Computed values

At the HSE06 at r2SCAN's lattice level, a P substitutional on Si in beta-silicon nitride (defect charge +1, Cs point symmetry) shows a mean separation of the defect's phosphorus atom from 4 neighbouring nitrogen atoms of 1.659 Å.